At the DFT-HSE06 level, Li2Ta2SeTe3 [P3m1] (at 4 GPa) shows a conduction-band effective mass of 0.39 mₑ.

According to HISS, CaGe2S3 [P-3m1, No. 164] has a calculated energy band gap of 1.63 eV.

At the MACE-MPA-0 (machine-learned potential) level, MnFe8Co3Pd4 [P4mm, No. 99] shows a C44 of 104.2 GPa, a Poisson's ratio (Hill) of 0.326, a longitudinal wave velocity of the polycrystalline aggregate of 5.119 km s⁻¹, a transverse wave speed cT in a polycrystalline solid of 2.603 km s⁻¹ and an elastic-constant Debye temperature TD of 370.9 K.

At the DFT-PBEsol level, ordered Hf0.5Zr0.5Fe2 [P-3m1, No. 164] (same cell size and shape as HfTiFe4) shows a near-Fermi-level density of states (DOS, window half-width ≈ 0.4 eV) of 1.128 states/eV per atom, a DOS spin polarization near EF of -10.94 %, a shear modulus (VRH average) of 80.98 GPa, a Hill Young's modulus EH of 195.3 GPa, a C11 of 199.0 GPa and a C12 of 44.00 GPa.